formula & space group & case & functional & remark & isotropic ⁶⁹Ga hyperfine coupling a [MHz] & axial ⁶⁹Ga hyperfine coupling b (A∥ = a + 2b) [MHz] \\
\hline
wurtzite gallium nitride & - & (Fe_Ga–Be_Ga) defect complex, charge 0, spin 3, about C1 symmetry, nucleus: Ga with 4 N at 1.94 to 1.96 Å, 3.22 Å from the atom with the most spin & PBEsol on HSE06 geometries & a state with opposed spins is lower; not HSE06's ground state; not a gapped ground state in this method; the isotropic part lacks core polarization & 9.27 & 1.01 \\
beta-gallium oxide & - & (Ge_Ga–Ca_Ga) defect complex, charge +1, spin 1/2, on the Ga site with 4 O at a mean 1.84 Å and the Ga site with 6 O at a mean 2.00 Å, about C1 symmetry, nucleus: Ga with 6 O at 1.94 to 2.09 Å, 4.4 Å from the atom with the most spin & r2SCAN on HSE06 geometries & the isotropic part lacks core polarization; in a test radical the isotropic part was over 25% off the all-electron value & -13.4 & 0.79 \\
zinc-blende gallium phosphide & F4̄3m & (Hᵢ–Cd_Ga) defect complex, charge -1, spin 1/2, about C3v symmetry, nucleus: Ga with 4 P at 2.35 to 2.37 Å and 1 H at 2.57 Å, 2.57 Å from the atom with the most spin, mean of 3 alike & r2SCAN on HSE06 geometries & this charge is never the stable one; the isotropic part lacks core polarization; in a test radical the isotropic part was over 25% off the all-electron value & 465 & 9.81 \\
ZB gallium arsenide & - & (Va_Ga–S_As) defect complex, charge 0, spin 1, about Cs symmetry, nucleus: Ga with 4 As at 2.44 to 2.47 Å, 2.44 Å from the atom with the most spin, mean of 2 alike & DD-PBE0 on HSE06 geometries & the ground state is unsure; the isotropic part lacks core polarization & -18.2 & 1.86 \\